DFT results

Pt3Pd7 (space group #38) | PET-OMat-S (machine-learned potential) | min. optical phonon freq. at Γ (imag. as negative) 68.46 cm⁻¹
Cs2NbVS4 (space group #187) | LDA (remark: without LO-TO splitting) | ω_max(Γ) 424 cm⁻¹
SrNiPdSn2 (space group P4/nmm) | r²SCAN | electronic DOS in a window of about ±0.2 eV centered on the Fermi energy 0.512 states/eV per atom
Ca2Li2STeF2 (space group P4mm) | LDA | hole effective mass (harmonic mean over directions) 0.557 m0
K2AlF6 (space group #164) | LDA (remark: doubtful: it includes the strain energy of another functional's geometry) | formation energy from the elements -3.04 eV atom⁻¹
Y2Fe17 (space group R-3m) | PBEsol | unit cell dimension a 8.216 Å | c-axis lattice parameter 12.09 Å | density 7.945 g/cc | average nearest-neighbor distance ⟨d_NN⟩ 2.418 Å; vs measured: a = 8.48, c = 12.45 Å ((R) rhombohedral); Y2Fe17 (Th2Ni17 type, P63/mmc): density 7.266 g/cm³ (X-ray density)
Lu5Se4S (space group #139), biaxially strained by -3% in the (001) plane | r²SCAN | electronic DOS in a window of about ±0.2 eV centered on the Fermi energy 0.298 states/eV per atom | average of the two in-plane principal stresses (tension taken as positive) -7.126 GPa
Fe6Cu3PdNi2 (space group P4/mmm) | HSE06 (remark: doubtful: it includes the strain energy of another functional's geometry) | formation energy from the elements -0.02 eV atom⁻¹
Nb2PtCo3 (space group #166), -1% uniaxial deformation along [1-100] | MACE-MPA-0 (machine-learned potential) | volume 13.7 Å³/atom
C3H12AlN (space group #160) | MGGAC | m_e* 1.61 m0
K3Au2Br5 (space group #139) | evGW@r2SCAN | theoretical VBM–CBM gap 1.47 eV
BeCu2SiTe4 (space group I-42m) | MACE-MPA-0 (machine-learned potential) (remark: without LO-TO splitting) | ω_max(Γ) 442 cm⁻¹